Q: What does r2SCAN with HSE06 band edges give for V_As in CaZn2As2 (P-3m1, No. 164)?
A: The emission bandwidth at 300 K for hole capture by a center of charge 0 is 0.29 eV.

Task: estimate the r2SCAN+rVV10 with HSE06 band edges result for V_Se in As2Te2Se (R-3m, No. 166) (at the chemical potential limit most favorable to the defect) (remark: further charges may be stable).
Answer: defect formation energy at the valence band maximum (q = +2) 0.14 eV and defect formation energy at the valence band maximum (q = 0) 1.23 eV

Q: What does r2SCAN+U give for clinopyroxene CaFeGe2O6?
A: The d_NN(Ge–O) is 1.71 Å, the d_NN(Fe–O) is 2.10 Å and the d_NN(Ca–O) is 2.35 Å.

Q: What does HSE give for the V_O-Ba_Hf complex in monoclinic HfO2 (P2_1/c, No. 14)?
A: The association energy for Fermi energy at mid-gap (> 0 is attractive) is 2.94 eV and the association energy for Fermi energy at the conduction band edge (> 0 is attractive) is 0.46 eV.

Q: What does r2SCAN+U give for V_Fe (q = 0) in FePO4 (Cmcm, No. 63) (Fe-rich limit)?
A: The ΔE_f is 8.58 eV.

Task: estimate the r2SCAN+rVV10 result for a (201)-oriented Ba2TiAs3 surface (Cmcm, No. 63) (top layer Ba, then As).
Answer: surface relaxation Δz of the outer Ba atoms (relative to the slab center, outward positive) -0.31 Å

Task: estimate the r2SCAN+rVV10 result for a (10-11)-oriented Rb3Sb2Br9 surface (P-3m1, No. 164) (top layer a half layer of Br, then RbBr).
Answer: isotropic part of the surface stress tensor (positive for tension) 0.1 N/m

Task: estimate the r²SCAN result for the (100) surface of Mg2FeIr5B2 (P4/mbm) (ending in Mg over Ir).
Answer: E_vac − E_F 4.55 eV

Task: estimate the r²SCAN result for a (100)-oriented MnFe3B4 surface (Pm, No. 6) (top layer FeB, then FeB and FeB).
Answer: E_vac − E_F 4.54 eV

Q: What does r²SCAN give for the (10-11) surface of WFe2 (P63/mmc) (ending in 2 Fe over Fe)?
A: The E_vac − E_F is 4.22 eV.

Task: estimate the r2SCAN+rVV10 with HSE06 band edges result for Ga on Ge's site in orthorhombic GeS2 (Fdd2) (site 8a at 0 0 0) (remark: further charges may be stable).
Answer: no. of unpaired e⁻ (charge 0) 1 and no. of unpaired e⁻ (charge -1) 0.00

Task: estimate the r2SCAN with HSE06 band edges result for N_Se in HgRh2Se4 (Fd-3m, No. 227).
Answer: ZPL energy for electron capture by the 0 charge state 0.54 eV, lattice relaxation energy for electron capture by the 0 charge state 0.08 eV, peak emission energy E_em for electron capture at charge 0 (if radiative) 0.45 eV and spectral width of the emission at T = 300 K (e⁻ capture, initial q = 0) 0.16 eV

Task: estimate the r²SCAN result for a self-trapped hole in K2Sn(NH2)6 (R-3, No. 148).
Answer: polaron self-trapping energy 0.64 eV, level position above the VBM 1.71 eV, structural distortion energy ΔE_dist 1.07 eV and hopping barrier 0.24 eV

Task: estimate the r2SCAN+rVV10 result for Ta2WTe6 (C2/m, No. 12).
Answer: E_exf per unit area 23.2 meV/Å^2, per-atom exfoliation energy 89 meV/atom, single-layer electronic density of states at the Fermi energy 0.29 per eV per atom, VB–CB overlap (monolayer) 0.13 eV and monolayer work function 4.78 eV

Task: estimate the r2SCAN with HSE06 band edges result for Cu_Ge in CuGeAsS (R3m, No. 160) (at the chemical potential limit most favorable to the defect) (remark: further charges may be stable).
Answer: defect formation energy at the valence band maximum (q = 0) 1.51 eV, defect formation energy at the valence band maximum (q = -1) 1.58 eV and defect formation energy at the valence band maximum (q = -2) 1.78 eV

Task: estimate the r²SCAN result for In and Rh on each other's sites in La2RhIn8 (P4/mmm) (charge: 0).
Answer: energy cost of swapping two nearby atoms 2.47 eV